Q: What does r²SCAN+rVV10 give for (ethylcyclopentadienyl)(pyrrolyl)ruthenium adsorbed on bare Co(0001) (0.84 nm² cell) (remark: crowded by its periodic images; the adsorbed molecule has a nearly broken bond)?
A: The shortest distance from the molecule's Ru to the surface's Co is 2.41 angstrom, the shortest distance from the molecule's N to the surface's Co is 1.99 angstrom, the shortest distance from the molecule's C to the surface's Co is 2.14 angstrom, the max. Δd/d_0 of the molecule's Ru-C bonds on adsorption is 97 % and the net Bader charge of the adsorbed molecule is -0.58 e.